Calculations on the gas-phase abstraction Ga(C2H5)3 + NH2 → Ga(C2H4)(C2H5)2 + NH3 with ωB97M-V//ωB97X-D3(BJ) yield an Eckart transmission coefficient for the highest-energy transition state at 100 °C of 1, an Eckart transmission coefficient for the highest-energy transition state at 200 °C of 1, an Eckart transmission coefficient for the highest-energy transition state at 300 °C of 1 and an Eckart transmission coefficient for the highest-energy transition state at 400 °C of 1.